DFT results

r2SCAN+rVV10 predicts that SiH2(NHtBu)2 adsorbed on fluorinated α-Al2O3(0001), with 15.3 bridging F per nm² (not dissociated, surface concentration 0.73E14 cm-2) has a shortest adsorbate-surface H(ads)···F(surf) contact (non-bonded) of 2.48 angstrom.